{"formula": "CdPbS2", "sg": "P3m1, #156", "xc": "GGA-PBEsol", "remark": "doubtful", "hole conductivity effective mass (directional harmonic mean) [m₀]": 0.730}
{"formula": "Mo2Se3Te", "sg": "P3m1, #156", "xc": "DFT-LDA", "hole conductivity effective mass (directional harmonic mean) [m₀]": 1.136}
{"formula": "Al2GaAsSb2", "sg": "Cm, #8", "xc": "WC", "hole conductivity effective mass (directional harmonic mean) [m₀]": 0.141}
{"formula": "BaSc2HfO6", "sg": "R32", "xc": "PBE+U+D3(BJ)-ATM", "remark": "doubtful", "hole conductivity effective mass (directional harmonic mean) [m₀]": 0.944}
{"formula": "monoclinic HfO2", "sg": "P2_1/c, #14", "case": "under an applied pressure of 7.5 GPa", "xc": "revPBE", "remark": "doubtful", "hole conductivity effective mass (directional harmonic mean) [m₀]": 1.492}
{"formula": "MgHf2O5", "sg": "Cmcm", "xc": "GGA-PBEsol", "remark": "doubtful", "hole conductivity effective mass (directional harmonic mean) [m₀]": 1.003}
{"formula": "K2ClBr", "sg": "R-3m, #166", "case": "+1% (0001) biaxial strain, out-of-plane dimension fixed", "xc": "GGA-PBEsol", "remark": "doubtful", "hole conductivity effective mass (directional harmonic mean) [m₀]": 1.676}
{"formula": "ZrHfO4", "sg": "I4_1/a, #88", "case": "+2.4% [001] uniaxial strain, lateral dimensions fixed", "xc": "GGA-PBEsol", "hole conductivity effective mass (directional harmonic mean) [m₀]": 1.242, "strain energy per atom [meV atom⁻¹]": 5.394, "tension-positive uniaxial stress [GPa]": 6.854}
{"formula": "HgCd2BeSe4", "sg": "Pm, #6", "xc": "GGA-PBEsol", "hole conductivity effective mass (directional harmonic mean) [m₀]": 0.123}
{"formula": "K2Se3", "sg": "Cmc2_1, #36", "xc": "GGA-PBE", "hole conductivity effective mass (directional harmonic mean) [m₀]": 1.417}
{"formula": "hexagonal BN", "case": "+2% (0001) biaxial strain, out-of-plane dimension fixed", "xc": "GLLB-SC", "remark": "doubtful", "hole conductivity effective mass (directional harmonic mean) [m₀]": 1.134}
{"formula": "AlGa2In2N5", "sg": "C222_1, #20", "case": "-1% [010] uniaxial strain", "xc": "GGA-PBE", "remark": "doubtful", "hole conductivity effective mass (directional harmonic mean) [m₀]": 0.277}